{"compound": "H-terminated Si(111) (one H per surface Si atom)", "system": "reaction Si-H* + BCl3 → Si-BCl2* + HCl (ligand exchange on a hydrogen-ended surface), 1.15 nm² supercell", "method": "transition-state theory on HSE06-D3(BJ)//r2SCAN+rVV10 with a ωB97M-V cluster correction", "remark": "not checked against measurements", "common logarithm of the reaction rate in s⁻¹ per open site under 1 Torr of reactant gas at 100 °C": -19.3, "common logarithm of the reaction rate in s⁻¹ per open site under 1 Torr of reactant gas at 200 °C": -14.8, "common logarithm of the reaction rate in s⁻¹ per open site under 1 Torr of reactant gas at 300 °C": -11.8, "common logarithm of the reaction rate in s⁻¹ per open site under 1 Torr of reactant gas at 400 °C": -9.7, "log10 of the rate constant (s⁻¹) for reaction from the adsorbed state at 100 °C": -12.3, "log10 of the rate constant (s⁻¹) for reaction from the adsorbed state at 200 °C": -7.1}
{"compound": "clean Si(001)-2×1 having a lone germanium atom in the subsurface position just under the site", "system": "reaction SiH2Cl2(g) → SiHCl2* + H* (dissociative adsorption) at the two atoms of one dimer (bare Si and bare Si), 2.36 nm² surface cell", "method": "transition-state theory on HSE06-D3(BJ)//r2SCAN+rVV10", "remark": "r2SCAN+rVV10 missed its lab check on barriers", "common logarithm of the barrier-crossing frequency per free site, in s⁻¹, from the gas at 1 Torr and 400 °C": 3.7, "common logarithm of the barrier-crossing frequency per free site, in s⁻¹, from the gas at 1 Torr and 600 °C": 3.2, "common logarithm of the barrier-crossing frequency per free site, in s⁻¹, from the gas at 1 Torr and 800 °C": 2.9, "common logarithm of the barrier-crossing frequency per free site, in s⁻¹, from the gas at 1 Torr and 1000 °C": 2.7, "log10 of the rate constant in s⁻¹ from the adsorbed state at 400 °C": 10.2, "log10 of the rate constant in s⁻¹ from the adsorbed state at 600 °C": 10.5}
{"compound": "hydroxylated monoclinic HfO2(-111) with 2.3×10¹⁴ cm⁻² terminal and 2.3×10¹⁴ cm⁻² bridging OH groups", "system": "reaction O-Hf(C5H5)(NMe2)2* + H2O → O-Hf(C5H5)(NMe2)(OH)* + HNMe2 (co-reactant's ligand exchange; following O-H* + HfCp(NMe2)3 → O-Hf(C5H5)(NMe2)2* + HNMe2; the grafted Hf is bonded to two O of the surface), 1.31 nm² surface cell", "method": "transition-state theory on ωB97M-V//r2SCAN+rVV10", "remark": "r2SCAN+rVV10 missed its lab check on barriers; a higher saddle may lie on the way; the barrier may be largely the molecule's release from another site", "common logarithm of the barrier-crossing frequency per free site, in s⁻¹, from the gas at 1 Torr and 300 °C": -6.7, "common logarithm of the barrier-crossing frequency per free site, in s⁻¹, from the gas at 1 Torr and 400 °C": -5.5, "log10 of the rate constant in s⁻¹ from the adsorbed state at 100 °C": -16.8, "log10 of the rate constant in s⁻¹ from the adsorbed state at 200 °C": -10.6, "log10 of the rate constant in s⁻¹ from the adsorbed state at 300 °C": -6.5, "log10 of the rate constant in s⁻¹ from the adsorbed state at 400 °C": -3.7}
{"compound": "α-cristobalite SiO2 cut along the (101) plane and hydroxylated to 4.9 Q³ Si–OH groups per nm²", "system": "etch step (*O)3Si(SH) + H2O(g) → (*O)2Si(OH)(SH) + *OH (H2O breaking the Si-O back bond), 1.63 nm² surface cell", "method": "transition-state theory on RPBE//r2SCAN+rVV10", "remark": "r2SCAN+rVV10 missed its lab check on barriers", "log10 of the elementary-step rate per free surface site in s⁻¹ from the gas at p = 1 Torr and T = 25 °C": -26.8, "log10 of the elementary-step rate per free surface site in s⁻¹ from the gas at p = 1 Torr and T = 250 °C": -14.6, "log10 of the elementary-step rate per free surface site in s⁻¹ from the gas at p = 1 Torr and T = 600 °C": -8.0, "log10 of the rate constant in s⁻¹ for reaction from the adsorbed state at 25 °C": -20.8, "log10 of the rate constant in s⁻¹ for reaction from the adsorbed state at 250 °C": -7.0}
{"compound": "(2×1) Ge(100) with one hydrogen atom chemisorbed on each atom of the surface dimers", "system": "etch step (*Ge)2(*GeH)GeH + MeOH(g) → (*Ge)2(*GeH)Ge(OCH3) + H2(g) (MeOH replacing H), 1.28 nm² surface cell", "method": "transition-state theory on r2SCAN+rVV10", "remark": "this method missed its lab check on barriers", "log10 of the elementary-step rate per free surface site in s⁻¹ from the gas at p = 1 Torr and T = 25 °C": -19.6, "log10 of the elementary-step rate per free surface site in s⁻¹ from the gas at p = 1 Torr and T = 250 °C": -10.4, "log10 of the elementary-step rate per free surface site in s⁻¹ from the gas at p = 1 Torr and T = 600 °C": -5.3, "log10 of the rate constant in s⁻¹ for reaction from the adsorbed state at 25 °C": -14.5, "log10 of the rate constant in s⁻¹ for reaction from the adsorbed state at 250 °C": -3.5, "log10 of the rate constant in s⁻¹ for reaction from the adsorbed state at 600 °C": 2.4}
{"compound": "β-phase Si3N4 (0001) surface functionalized with NH2 at 6.0 groups/nm² and NH at 6.0 groups/nm²", "system": "etch step (*N)2(*NH)Si(OCH3) + HF(g) → (*N)2(*NH)SiF + CH3OH(g) (HF replacing OCH3), 1.50 nm² surface cell", "method": "transition-state theory on r2SCAN+rVV10", "remark": "this method missed its lab check on barriers", "log10 of the elementary-step rate per free surface site in s⁻¹ from the gas at p = 1 Torr and T = 250 °C": -9.2, "log10 of the elementary-step rate per free surface site in s⁻¹ from the gas at p = 1 Torr and T = 600 °C": -4.5, "log10 of the rate constant in s⁻¹ for reaction from the adsorbed state at 25 °C": -19.1, "log10 of the rate constant in s⁻¹ for reaction from the adsorbed state at 250 °C": -5.6, "log10 of the rate constant in s⁻¹ for reaction from the adsorbed state at 600 °C": 1.6}